First-principles data

Calculations on the aqueous cleavage of the Al-O bond of Al(OH)2(H2O)-OSi(OH)3 (a cluster model of a silicate of Al) by acetic acid (pathway with the entering group first bound to the metal, at 1 M etchant with 3 more explicit waters) with ωB97M-V/SMD//B3LYP-D4 (remark: this method missed its lab check; includes the metal's uptake of water; the metal may hold too few waters; forms with a further bridge, which can be much lower, were left out) yield an electronic energy of the product complex relative to the separated reactants of -82.7 kJ/mol.
With ωB97M-V/SMD//B3LYP-D4, we obtain for the cleavage of the Si–O bond by H3PO4 in water for the Si(OSiH3)F2-OSiH3 cluster model of SiO2 (4 additional explicit H₂O, etchant at 1 mol L⁻¹, associative reaction path) (remark: this method missed its lab check) an electronic energy of the product complex relative to the separated reactants of -18.7 kJ/mol.